Calculated properties

gas-phase dissociation GaMe(NEt2)⁺ → GaMe + NEt2⁺ (rearranged); ωB97M-V//ωB97X-D3(BJ) (remark: not checked against measurements); reaction energy for dissociation at 0 K 0.89 eV
dissociation of gaseous SnClI$_3$⁺ into SnI$_3$ and Cl⁺; ωB97M-V//ωB97X-D3(BJ) (remark: not checked against measurements); reaction energy for dissociation at 0 K 6.99 eV
gas-phase elimination of atomic oxygen from CrOBr$_3$⁺ yielding CrBr$_3$⁺; ωB97M-V//ωB97X-D3(BJ) (remark: not checked against measurements; unsure, as CCSD(T) disagrees; the double hybrid and the other functionals disagree; a ground state's spin is unsure; spin-contaminated); reaction energy for dissociation at 0 K 3.75 eV
the gas-phase dissociation H3PO4⁻ → HOPO2OH⁻ + H, parent molecule: phosphoric acid; ωB97M-V//ωB97X-D3(BJ) (remark: not checked against measurements; the ion is at best metastable); reaction energy for dissociation at 0 K 0.48 eV
WFCl$_5$⁻(g) → WCl$_5$⁻(g) + F(g); ωB97M-V//ωB97X-D3(BJ) (remark: not checked against measurements; far from the other functionals); reaction energy for dissociation at 0 K 4.42 eV
removal of a neutral NH$_2$ fragment from B(NH$_2$)$_2$⁺ in vacuum to leave B(NH$_2$)⁺; ωB97M-V//ωB97X-D3(BJ) (remark: not checked against measurements); reaction energy for dissociation at 0 K 7.20 eV
the gas-phase dissociation Mo(EtCp)⁺ (rearranged) → Mo + EtCp⁺; ωB97M-V//ωB97X-D3(BJ) (remark: not checked against measurements; a ground state's spin is unsure); reaction energy for dissociation at 0 K 4.69 eV
the gas-phase dissociation SbFCl2⁺ → SbFCl + Cl⁺; ωB97M-V//ωB97X-D3(BJ) (remark: not checked against measurements); reaction energy for dissociation at 0 K 5.72 eV
PbOF$_2$⁻(g) → PbOF⁻(g) + F(g); ωB97M-V//ωB97X-D3(BJ) (remark: not checked against measurements); reaction energy for dissociation at 0 K 3.58 eV
gas-phase elimination of atomic sulfur from WS$_2$⁺ yielding WS⁺; ωB97M-V//ωB97X-D3(BJ) (remark: not checked against measurements); reaction energy for dissociation at 0 K 4.53 eV
formation of the OH⁻ fragment ion from gas-phase RuCl3(OH)⁻ by neutral loss of RuCl3; ωB97M-V//ωB97X-D3(BJ) (remark: not checked against measurements); reaction energy for dissociation at 0 K 4.84 eV
OsO$_2$F$_2$⁻(g) → OsOF$_2$(g) + O⁻(g); ωB97M-V//ωB97X-D3(BJ) (remark: not checked against measurements); reaction energy for dissociation at 0 K 6.00 eV
the gas-phase dissociation SiCl2(PMe3)⁺ → SiCl(PMe3) + Cl⁺; ωB97M-V//ωB97X-D3(BJ) (remark: not checked against measurements); reaction energy for dissociation at 0 K 10.15 eV
gas-phase dissociation Te(iPr)Cl⁺ → Te(iPr) + Cl⁺; ωB97M-V//ωB97X-D3(BJ) (remark: not checked against measurements; a structure keeps a stray imaginary mode); reaction energy for dissociation at 0 K 7.58 eV
the gas-phase dissociation MoH(CO)⁻ → Mo(CO)⁻ + H; ωB97M-V//ωB97X-D3(BJ) (remark: not checked against measurements; a ground state's spin is unsure; spin-contaminated); reaction energy for dissociation at 0 K 2.97 eV
gas-phase dissociation TiCl3(NEt2)⁻ → TiCl3⁻ + NEt2; ωB97M-V//ωB97X-D3(BJ) (remark: not checked against measurements); reaction energy for dissociation at 0 K 3.03 eV
the gas-phase dissociation Ir(acac)(cod)⁺ → Ir(cod) + acac⁺ (rearranged), acac: acetylacetonato, cod: 1,5-cyclooctadiene; ωB97M-V//ωB97X-D3(BJ) (remark: not checked against measurements); reaction energy for dissociation at 0 K 6.70 eV
rearranged GaH$_3$(C$_2$H$_4$)⁺ → GaH$_2$(C$_2$H$_4$) + H⁺ (gas phase); ωB97M-V//ωB97X-D3(BJ) (remark: not checked against measurements); reaction energy for dissociation at 0 K 8.48 eV
the gas-phase dissociation PtBr3⁺ → PtBr2⁺ + Br; ωB97M-V//ωB97X-D3(BJ) (remark: not checked against measurements; a ground state's spin is unsure); reaction energy for dissociation at 0 K 1.75 eV
the gas-phase dissociation AsMe2(SMe)⁺ → AsMe2⁺ + SMe; ωB97M-V//ωB97X-D3(BJ) (remark: not checked against measurements); reaction energy for dissociation at 0 K 2.42 eV
the gas-phase dissociation Ni(PF3)3⁻ → Ni(PF3)2⁻ + PF3; ωB97M-V//ωB97X-D3(BJ) (remark: not checked against measurements; the double hybrid and the other functionals disagree); reaction energy for dissociation at 0 K 2.25 eV
CrO$_2$(OH)⁻(g) → CrO(OH)(g) + O⁻(g); ωB97M-V//ωB97X-D3(BJ) (remark: not checked against measurements; unsure, as CCSD(T) disagrees; the double hybrid and the other functionals disagree); reaction energy for dissociation at 0 K 5.69 eV
gas-phase elimination of atomic hydrogen from CHClI⁺ yielding CClI⁺; ωB97M-V//ωB97X-D3(BJ) (remark: not checked against measurements); reaction energy for dissociation at 0 K 4.39 eV
gas-phase dissociation GeH3(NHMe)⁺ → GeH2(NHMe)⁺ + H; ωB97M-V//ωB97X-D3(BJ) (remark: not checked against measurements); reaction energy for dissociation at 0 K 1.72 eV